| formula | space group | system | method | remark | result |
|---|---|---|---|---|---|
| polar o-phase (Pca21) Hf0.5Zr0.5O2 (101) film with 8 layers of metal ions and vacuum on both sides | - | P along c, Hf and Zr ordered on alternate planes, 1 NH substituted for as many O per 37 Å² on each face | r²SCAN+rVV10 | not checked against measurements | layer-averaged cation Bader charge (cation layer 1, numbered from the positive face of the polarisation) 2.54 e; layer-averaged cation Bader charge (cation layer 2, numbered from the positive face of the polarisation) 2.63 e; layer-averaged cation Bader charge (cation layer 3, numbered from the positive face of the polarisation) 2.67 e; layer-averaged cation Bader charge (cation layer 4, numbered from the positive face of the polarisation) 2.67 e; layer-averaged cation Bader charge (cation layer 5, numbered from the positive face of the polarisation) 2.67 e; layer-averaged cation Bader charge (cation layer 6, numbered from the positive face of the polarisation) 2.65 e |
| ScPd | Pm-3m | r2SCAN-optimized geometry | r²SCAN+SOC + Boltzmann transport with a constant mean free path | not checked against measurements | orbital magnetoresistance with the field perpendicular to the current (three-axis average, field × mean free path = 100 T nm) 0.36 %; orbital magnetoresistance with the field perpendicular to the current (three-axis average, field × mean free path = 1000 T nm) 14 %; longitudinal orbital magnetoresistance Δρ/ρ at Bℓ = 100 T nm, averaged over three axes 0.22 %; longitudinal orbital magnetoresistance Δρ/ρ at Bℓ = 1000 T nm, averaged over three axes 8.2 % |
| gas-phase reaction Al(C2H5)2(EtCp) → Al(EtCp) + CH3CH2CH2CH3 | - | - | r²SCAN+rVV10//PBE0-D3(BJ) | not checked against measurements | enthalpy change for the reaction at 298 K 34.5 kJ/mol |
| fragmentation of adsorbed CHNH into CH and NH adspecies on Si-terminated Mo3Si(110) | - | - | harmonic transition-state theory on r²SCAN+rVV10//rev-vdW-DF2 | the same calculation in rev-vdW-DF2 missed its lab check on barriers | base-10 logarithm of the forward reaction rate constant in s⁻¹ at 200 °C 3.6; base-10 logarithm of the forward reaction rate constant in s⁻¹ at 300 °C 5.3; base-10 logarithm of the forward reaction rate constant in s⁻¹ at 400 °C 6.5; 300 °C reverse rate constant per site at unit coverages, log10(k/s⁻¹) 1.8 |